Simulation summary

Formula, Method, Remark, Thermochemical threshold energy at 0 K [eV]
the gas-phase dissociative ionization e⁻ + Zr(NCO)4 → Zr(NCO)3⁺ + NCO + 2 e⁻, PBE0-D3(BJ)//ωB97X-D3(BJ), not checked against measurements, 12.32